AlPt6Zn(112) (P4/mmm) by r²SCAN => surface energy 1.7 J/m²